Computed values

Crystal  System  Theory  Bader charge of the reacting Mo atom at the transition state [e]  Bader charge of the reacting O atom at the transition state [e]  Bader charge of the reacting H atom at the transition state [e]
pristine Mo(110)  reaction PhCOOH → C7H5O2* + H* (by O-H scission; PhCOOH = benzoic acid), 1.12 nm² cell  r2SCAN+rVV10  0.22  -1.11  0.16